Simulation summary

formula, case, theory, remark, result
"anatase TiO2:In,V (1 In and 1 V at Ti sites, 8-formula-unit cell)", "lowest arrangement found, stress-free, space group Cmm2", HSE06 on r2SCAN+rVV10 geometries, not checked against measurements, theoretical bandgap energy 3.37 eV
antipolar orthorhombic (Pbca) Hf0.5Zr0.5O2 with Ce on 6.25% of the cation sites, "clamped to the polar phase's (001) plane at -2% biaxial strain, in its own lowest orientation, one quasi-random Hf15Zr15Ce2O64 cell", LDA, not checked against measurements, theoretical bandgap energy (counting any defect levels) 2.32 eV